Computed values

1. LaSiTe$_{3}$ (R$\bar{3}$, #148): r²SCAN net magnetic moment μ 0.00 Bohr magnetons per atom
2. AgGaS$_{3}$Zn (I$\bar{4}$2d, #122): r²SCAN+rVV10 net magnetic moment μ 0.00 Bohr magnetons per atom
3. Cl$_{6}$MgRb$_{4}$ (R$\bar{3}$c, #167): r²SCAN+rVV10 net magnetic moment μ 0.00 Bohr magnetons per atom
4. BaCd$_{3}$Mg$_{8}$S$_{12}$ (P1, #1): r²SCANh net magnetic moment μ 0.00 Bohr magnetons per atom